Simulation summary

a-Al2O3 covered by crystalline WZrC2, with 4.5 interfacial O atoms per nm² / DFT (r2SCAN) (remark: a learned potential made the glass; this method failed its lab check) / effective work function 4.172 eV
a-Al2O3 covered by crystalline W3HfN4 / DFT (r2SCAN) (remark: a learned potential made the glass; this method failed its lab check) / effective work function 4.622 eV
a-HfO2 covered by crystalline RuZn, with 7 interfacial O atoms per nm² / DFT (r2SCAN) (remark: a learned potential made the glass; this method failed its lab check) / effective work function 5.101 eV
a-HfO2 covered by largely disordered Ba3Ca, with 4.5 interfacial O atoms per nm² / DFT (r2SCAN) (remark: a learned potential made the glass; this method failed its lab check) / effective work function 3.259 eV